{"compound": "CoF6Mn", "space_group": "C2/c, #15", "method": "r²SCAN+U", "ρ_calc [g/cm^3]": 2.79, "energy relative to the most stable decomposition products [meV/atom]": 62}
{"compound": "Ni3Pt2Sn4", "space_group": "P3m1, #156", "method": "r²SCAN", "shear modulus G [GPa]": 56, "Young modulus [GPa]": 147}